| Compound | Space group | Case | Functional | Remark | Result |
|---|---|---|---|---|---|
| NaLiZrF6 | P312, No. 149 | - | LDA (VWN) | doubtful: it includes the strain energy of another functional's geometry | energy of mixing from Na2ZrF6 and Li2ZrF6 in the P-31m structure 13.09 meV/atom |
| V6PdSi | Pm-3, No. 200 | - | DFT (r2SCAN) | - | density of states within about 0.2 eV of the Fermi level 1.598 states/eV per atom; shear modulus (Hill average) 82.25 GPa; Young's modulus (Hill average) 218.2 GPa; elastic constant C11 350.1 GPa; elastic constant C12 139.9 GPa; elastic constant C44 69.77 GPa |
| Sr2BaAl | P4mm, No. 99 | - | DFT (r2SCAN) | - | density of states within about 0.2 eV of the Fermi level 0.777 states/eV per atom; mean Fermi velocity 3.145 10⁵ m/s |
| LaIBr2 | Cmc21, No. 36 | +1% axial strain in the [100] direction | HSE06+D3(BJ) | - | theoretical smallest direct gap 3.594 eV; energy relative to the unstrained cell 0.509 meV/atom; uniaxial stress, positive in tension 0.495 GPa |